Computed values

formula & space group & system & theory & remark & result \\
\hline
Ca2AgIn & Pmma, orthorhombic & - & DFT (PBEsol) & without LO-TO splitting & highest-frequency Γ mode without LO–TO splitting 200 cm-1 \\
Sc5GaN6 & Pmmm, orthorhombic & carbon substitutional on nitrogen (site 2 of 4), 1 in 24 & r²SCAN+D3(BJ)-ATM & - & substitutional energy 3.85 eV \\
Pd7SnP2Te2 & I4/mmm, tetragonal & arsenic substitutional on tellurium, 1 in 4 & HSE06 hybrid DFT & doubtful: the average over energy may be far from the value at the Fermi level itself, and can even change the other way & density of electronic states g(E) within roughly 0.4 eV on either side of the Fermi level 0.296 states/eV per atom \\
Nb13Au3 & Pmmm, orthorhombic & neutral gold-site vacancy (site 1 of 2), 32-atom cell, Nb-rich & SOGGA & doubtful: it includes the strain energy of another functional's geometry & defect formation enthalpy ΔHf 3.62 eV \\
SrHN & Cmcm, orthorhombic & - & mBEEF & - & electron effective mass m* 0.37 m_e \\
Cd2Zn3Te5 & R3m & neutral Zn-on-Te antisite (site 4 of 5), 40-atom cell, from the pure elements & DFT (PBEsol) & doubtful & defect formation enthalpy ΔHf 3.15 eV \\
MgPtAl5 & P4/mmm & neutral Mg-on-Pt antisite, 28-atom cell & HISS & - & density of electronic states g(E) within roughly 0.4 eV on either side of the Fermi level 0.276 states/eV per atom \\
Y2ScIrGa3Sn2 & Amm2, orthorhombic & - & r2SCAN meta-GGA & - & calculated band gap 0.00 eV \\
Cs4H3Br & Pmmm & - & PET-MAD-S 1.6 (machine-learned potential) & - & V/N 38.1 Å³/atom \\
Ca2PtPd3Si4 & C222, orthorhombic & bismuth substitutional on silicon (site 3 of 3), 1 in 12 & SOGGA & doubtful: it includes the strain energy of another functional's geometry & substitutional energy 1.33 eV \\
(1 1 1)-oriented Rh3Sn surface & Pm-3m, cubic & 4.5 Å film & HSE06 hybrid DFT & doubtful: it includes the strain energy of another functional's geometry & surface energy γ 1.55 J/m^2 \\
(1 1 0)-oriented CoPtNi2 surface & P4mm, tetragonal & 5.5 Å film & DFT (PBEsol) & - & total magnetic moment per atom 0.92 μB per atom \\